{"formula": "surface step Al(CH3)I* → AlI* + CH3* on aluminum/copper-terminated η2-CuAl(001), cell axes b < c < a", "xc": "rev-vdW-DF2", "remark": "this method missed its lab check", "activation barrier from the adsorbed reactant [eV]": 0.65}
{"formula": "Zr(CH3)2Cp2 adsorbed on Al-terminated D023-ZrAl3(110)", "xc": "rev-vdW-DF2", "shortest bond from adsorbate C to surface Al [Å]": 2.12, "longest Zr-C bond length within the adsorbate [Å]": 2.55, "Zr-H bond length within the adsorbate [Å]": 2.30, "longest C-C bond length within the adsorbate [Å]": 1.43}
{"formula": "reaction Ni(CH2CHCH2)(Cp)* → Ni(cyclo[CCHCHCHCH])(CH2CHCH2)* + H* on Ni/Si-terminated NiSi(111) precovered with 2.6 N(CH3)2 per nm²", "case": "A = 1.16 nm²", "xc": "harmonic transition-state theory on RPBE//rev-vdW-DF2", "remark": "the layer rearranges into a higher form than its reference, and a lower one may exist; the barrier may be too high, as the path starts above the reactants' lowest state; may be too fast, as any rise to the separated fragments isn't counted; the reactant is unbound in this method, so this means little", "log10 of the forward rate constant in s⁻¹ (200 °C)": -0.7, "log10 of the forward rate constant in s⁻¹ (300 °C)": 1.6, "log10 of the forward rate constant in s⁻¹ (400 °C)": 3.2}
{"formula": "initially unpassivated silver (111) surface with oxygen adsorbed to an areal density of 27.8 atoms/nm²", "case": "cell area 0.86 nm²", "xc": "r2SCAN+rVV10", "remark": "a rebuilt layer, which a real surface needn't reach; from a provisional projection; the slab may be too thin", "mean O-Ag ICOHP (added O bonded to 4 Ag, with at least one of those over 0.6 Å above it) [eV]": -1.92, "mean O-Ag bond order ICOBI (added O bonded to 4 Ag, with at least one of those over 0.6 Å above it)": 0.29}